| Compound | System | Functional | Remark | log₁₀(k0/s⁻¹) at 25 °C, with the zero-point term absorbed into the prefactor k0 | log10 rate coefficient (s⁻¹, molecule already at the bond, 400 °C) | Common logarithm of the rate per bond in s⁻¹ at sorption equilibrium with 1 bar of gas at 400 °C | log₁₀(k0/s⁻¹) at 400 °C, with the zero-point term absorbed into the prefactor k0 | log10 rate coefficient (s⁻¹, molecule already at the bond, 900 °C) | Common logarithm of the rate per bond in s⁻¹ at sorption equilibrium with 1 bar of gas at 900 °C |
|---|---|---|---|---|---|---|---|---|---|
| hydrogenated amorphous SiCN with 39 atomic percent hydrogen (simulated as Si36N22C28H54) | reaction Si-C + H2 → Si-H + H-C of one molecule with one Si-C bond, Si–C 1.92 Å, one bond taken as typical, target Si linked to 2 N and 2 C, outgoing C linked to 4 Si at 98°/106°/108° to the bond | transition-state theory on r²SCAN+rVV10 | not checked against measurements; the glass is a bond-switching model; other bonds change too; no tunnelling or back reaction | 8.9 | -17.1 | -19.8 | 9.2 | -6.0 | -8.7 |